Computed values

compound & symmetry & method & remark & heat of formation [eV per atom] \\
\hline
Er$_2$V$_3$Cu$_9$P$_7$ & Pm, no. 6 & GGA-PBE & - & -0.49 \\
Ga$_5$P$_3$As$_2$ & R3m, no. 160 & PET-MAD-S 1.6 (machine-learned potential) & - & -0.48 \\
BaLaBiI$_8$ & C2, no. 5 & PBEsol+D3(BJ) & doubtful: it includes the strain energy of another functional's geometry & -1.73 \\
Nb$_2$S$_5$ & Pbam, no. 55 & GGA-PBE & - & -0.65 \\
Hf$_2$Ti$_2$TaN$_5$ & Imm2, no. 44 & DFT-LDA & doubtful: it includes the strain energy of another functional's geometry & -2.01 \\
La6PdNi12Ag4 & Im-3m & GGA-PBE & - & -0.27 \\
Fe$_2$Rh$_3$B$_2$C$_2$ & P6$_3$/mmc, no. 194 & GGA-PBE & - & 0.01 \\
YInAl$_2$O$_6$ & Cm, no. 8 & r²SCAN & doubtful: it includes the strain energy of another functional's geometry & -3.07 \\